DFT results

Formula	System	Functional	Remark	Thermodynamically stable charge state across the entire band gap of Si [e]
O dangling bond (backed by one Si) with added H near the interface of SiO2 on Si(001)	z = 4.0 Å into amorphous SiO2, with z = 0 at interface 1	HISS	one site in one model; shallow levels aren't counted; a lower structure may be missing	0.00